## Au1 In1 Zn1 (space group F$\bar{4}$3m)
r2SCAN results
mean atomic volume: 20.8 Å^3/atom

## Al1 Cr4 Mn1 (space group P4/mmm)
r2SCAN results
free-carrier plasma frequency: 2.61 eV
root mean square (RMS) electron velocity on the Fermi surface: 2.89 ×10⁵ m/s
resistivity–mean free path product (ρλ): 23.2 ×10⁻¹⁶ Ω m²
minimum plasma frequency: 2.37 eV
largest intraband plasma frequency: 3.02 eV
product of bulk resistivity and mean free path (ρ$_{0λ}$) along the optimal axis: 15.3 ×10⁻¹⁶ Ω m²

## NpSi (space group Pnma)
r2SCAN results
DOS at E$_F$ with SOC: 0.70 per eV per atom

## C$_{28}$H$_{30}$MnN$_6$O$_8$S$_2$ (space group P$\bar{1}$)
r²SCAN+rVV10 results
on-site magnetic moment m_Mn: 4.18 Bohr magnetons

## SrCeO3 (space group Pnma)
HSE06 results
calculated E$_{gap}$: 4.22 eV

## Ag5Cr2Cl12 (space group C2/m)
r²SCAN+U results
distance between the nearest chromium and chlorine atoms: 2.34 angstrom
distance between the nearest silver and chlorine atoms: 2.50 angstrom

## Co2 K5 O4 (space group P$\bar{1}$)
r2SCAN results
ΔH$_f$: -1.28 eV atom⁻¹

## Yb2 Zn17 (space group R$\bar{3}$m)
r2SCAN results
ΔH$_f$: -0.24 eV atom⁻¹

## Cs4CdNi3F12 (space group R-3m)
r²SCAN+U results
average electron effective mass: 10.00 m_0

## Au1 Co5 S8 (space group F$\bar{4}$3m)
r2SCAN results
Au-site V$_{zz}$: 0.00 ×10²¹ V/m²

## F6 Ge2 Mn1 (space group C2/c)
r²SCAN+U+rVV10 results
effective electron mass at 10° to the a direction: 0.60 m_0
effective electron mass at 10° to the ab-plane normal: 1.6 m_0
electron mass parallel to the b-axis: 4.4 m_0

## silver hexafluoroarsenate (space group R$\bar{3}$)
r2SCAN results
mean atoms-in-molecules (AIM) charge on Ag: 0.87 e
mean atoms-in-molecules (AIM) charge on As: 3.26 e
mean atoms-in-molecules (AIM) charge on F: -0.69 e

## Au1 S1 Sn2 (space group R$\bar{3}$m)
r2SCAN results
bulk modulus: 66 GPa

## Na2UO4 (space group Pbca)
HSE06 results
calculated E$_{gap}$: 4.04 eV

## Rh6 Sc5 Zr1 (space group Cmmm)
r2SCAN results
distance between the nearest scandium and rhodium atoms: 2.78 angstrom
distance between the nearest zirconium and rhodium atoms: 2.78 angstrom

## Mg$_2$FeO$_2$(BO$_3$) ludwigite
r²SCAN+U results
mean atoms-in-molecules (AIM) charge on Mg: 1.76 e
mean atoms-in-molecules (AIM) charge on Fe: 1.92 e
mean atoms-in-molecules (AIM) charge on B: 2.41 e
mean atoms-in-molecules (AIM) charge on O: -1.57 e